Calculated properties

crystal; system; theory; result
gaseous CHCl2I⁻; doublet, in loosely held pieces, anion of: dichloroiodomethane; ωB97X-D3(BJ); "Hirshfeld spin population on each Cl atom 0.15; Hirshfeld spin density on I 0.00"
gaseous Hf(tBu)Cl3⁻; doublet, anion of: (tert-butyl)trichlorohafnium; ωB97X-D3(BJ); Hirshfeld spin population on each Cl atom 0.04